triclinic CaS2O7 (calcium disulfate) (#2), p-type transport
functional: HSE06 + SOC
remark: The holes are so heavy that they may hop rather than move in bands, which the calculation assumes
thermopower S with 1e+18 carriers/cm³ at 900 K: 851 μV K⁻¹
thermopower S with 1e+19 carriers/cm³ at 900 K: 652 μV K⁻¹
thermopower S with 1e+20 carriers/cm³ at 900 K: 454 μV K⁻¹
thermopower S with 1e+21 carriers/cm³ at 900 K: 257 μV K⁻¹

CeTeCl (P4/nmm), at 300 K
functional: r2SCAN+rVV10
median mean free path (MFP) of heat-conducting phonons: 11 nm
median heat-carrier speed: 2.2 km s⁻¹
median phonon lifetime (heat-carrying modes): 6.6 ps